Simulation summary

| Formula | Symmetry | System | Theory | Remark | Result |
|---|---|---|---|---|---|
| K2BaMnV2O8 | P-3m1 | (11-20) surface | DFT-r2SCAN | may be polar | specific surface energy 1.45 J/m^2 |
| hexagonal BaCoSbH2 | P63/mmc, hexagonal | - | DFT-r2SCAN | - | volume 17.2 Å3/atom |
| monoclinic ScMoO2 | C2/c, monoclinic | - | r2SCAN+U | - | density 5.14 g cm⁻³; signed distance to the hull of all other phases (positive above) 277 meV per atom |
| CsCl-type titanium aluminide | - | double counting: fixed, bands: r2scan, kelvin: 600 | r2SCAN+DMFT at 600 K with a fixed double counting | - | magnetic-ion contribution to the states at the poorer edge of the DMFT gap (0 if there is no gap or a wide band sets it) 0.00 % |
| tetragonal AgCd2GaSe4 | I-42m, tetragonal | - | r2SCAN+rVV10 | - | B_0 57 GPa |
| CaPrNi2O6 | Pmn21 | (211) surface | DFT-r2SCAN | - | specific surface energy 1.34 J/m^2 |
| Hf3SnO8 | P1 | - | DFT-r2SCAN | - | elastic shear modulus 91 GPa; Young's modulus 239 GPa |
| Ca2RuIrO6 | P21/c | - | DFT-r2SCAN | - | B_0 194 GPa |